crystal; symmetry; method; volume [A^3/atom]
InB₃P₄; No. 115; GFN1-xTB (tight binding); 15.0